With r²SCAN, we obtain for a Si-on-Zr substitution (Si_Zr) in baddeleyite (zirconia) (charge -1, C1 symmetry, atom: the defect's Si, with 3 O as neighbours) a largest principal self-force constant with all other atoms frozen of 34.0 eV/Å², a second-largest eigenvalue of the single-atom Hessian (all other atoms frozen) of 25.7 eV/Å² and a self-force constant along the softest principal axis with the rest of the lattice frozen of 20.4 eV/Å². Calculations on an Al-on-Zn substitution next to a H interstitial (Al_Zn–H_i) in zinc-blende ZnSe in F-43m (charge 0, C3v symmetry, atom: the defect's H, with 1 Al as neighbours) with r²SCAN yield a largest principal self-force constant with all other atoms frozen of 10.6 eV/Å², a second-largest eigenvalue of the single-atom Hessian (all other atoms frozen) of 2.45 eV/Å², a self-force constant along the softest principal axis with the rest of the lattice frozen of 2.44 eV/Å² and a decrease in harmonic zero-point energy on replacing hydrogen with deuterium of 60 meV.